Calculated properties

Calculations on CaGeO3 (calcium metagermanate) in I4_1/a, tetragonal with r2SCAN yield a ⟨V_Bader⟩(Ca) of 11.3 Å³, a ⟨V_Bader⟩(Ge) of 7.5 Å³ and a ⟨V_Bader⟩(O) of 13.9 Å³.